Simulation summary

Q: What does HSE06 on r²SCAN+rVV10 geometries give for tetragonal (P42/nmc) Hf0.5Zr0.5O2 with La on 12.5% of the cation sites and compensating vacancies on 3.12% of the O sites (clamped to the polar phase's (111) plane at -2% biaxial strain, in its own lowest orientation, one quasi-random Hf14Zr14La4O62 cell) (remark: the same calculation in r2SCAN+rVV10 missed its lab check; the tetragonal cell is distorted, and is tetragonal only on average)?
A: The energy relative to the antipolar Pbca film is -38.8 meV per formula unit.